Simulation summary

Ga₂MnS₃Se (P1), at 600 K; r²SCAN; frequency below which heat is carried (50%): 43 cm-1; frequency below which heat is carried (90%): 76 cm-1
AgInSiS4 (I-4), at 300 K; r²SCAN; frequency below which heat is carried (50%): 25 cm-1; frequency below which heat is carried (90%): 70 cm-1
NiAs-type AlP (P63/mmc), at 600 K; r²SCAN; frequency below which heat is carried (50%): 147 cm-1; frequency below which heat is carried (90%): 284 cm-1
GaInO₅Sr₂ (Cmc2₁), at 300 K; r²SCAN; frequency below which heat is carried (50%): 65 cm-1; frequency below which heat is carried (90%): 184 cm-1
O₅Pr₂Ti (Pnma), at 300 K; r²SCAN; frequency below which heat is carried (50%): 52 cm-1; frequency below which heat is carried (90%): 170 cm-1
O₄SiZn₂-V (Imma), at 300 K; r²SCAN; frequency below which heat is carried (50%): 65 cm-1; frequency below which heat is carried (90%): 204 cm-1
Ba4Te3S (Pmmm), at 300 K; r2SCAN+rVV10; frequency below which heat is carried (50%): 46 cm-1; frequency below which heat is carried (90%): 87 cm-1
Ca2Sb2O7 (Fd-3m), at 600 K; r²SCAN; frequency below which heat is carried (50%): 82 cm-1; frequency below which heat is carried (90%): 254 cm-1